Computed values

ωB97X-D3(BJ) run on gas-phase reaction Rh(C2H4)2Cp + PH3 = Rh(C2H4)2(PH2) + CpH finished: new Rh–P bond length in the first product = 2.18 Å, Rh-P Mayer BO (bond formed, product 1) = 1.26, Hirshfeld charge of Rh in the first product = 0.29 e, H-C distance (new bond, second product) = 1.11 Å, Mayer bond index for the H-C bond formed in the second product = 0.92